First-principles data

Compound	Case	Theory	q_Bader(ads) [e]	Change in surface work function after adsorption [eV]	Highest adsorbate normal-mode frequency (harmonic approximation) [cm-1]
CH3O adsorbed on the Ru(10-15) surface with 1.8 preadsorbed Cp ligands per nm²	1.69 nm² cell	rev-vdW-DF2	-0.51	-0.14	2980